DFT results

We ran HSE06-D3(BJ)//r2SCAN+rVV10 on the etch step (*Si)GeH2(OH) → *Si(OH) + GeH2(g) (GeH2 leaving) on Si(111) surface with each topmost Si atom bonded to one H atom (cell area 1.15 nm²) (remark: its k-points omit Γ, so the gap may be too wide; the saddle covers only part of the step) and found that its theoretical thin-slab bandgap (transition state, surface states included) is 1.83 eV. When the etch step (*O)SiF3 + H2S(g) → *OH + SiF3(SH)(g) (H2S breaking the last Si-O back bond; once the site has reacted with 1 HF) on α-quartz SiO2(0001) slab at a geminal hydroxyl coverage of 9.7 OH/nm² (cell area 1.44 nm²) is calculated with r2SCAN+rVV10, the theoretical E_gap (thin slab, incl. surface states, before reaction) is 6.26 eV and the theoretical post-step slab gap (thin slab, incl. surface states, free of gaseous products) is 6.24 eV.